Computed values

Crystal & Space group & Method & Result \\
\hline
Li7Mn5O12 & P-1 & HSE06 & sizes of the largest moments within atomic spheres (Mn) 3.29 μB \\
Ba3Pd2Sn3 & Cmcm & r2SCAN & volume 31.3 Å³/atom \\
EuPdZn & Pnma & r2SCAN & net moment 2.37 μB/atom \\
MgNi$_{2}$O$_{4}$ & Cm & r²SCAN+U & volume 9.9 Å³/atom \\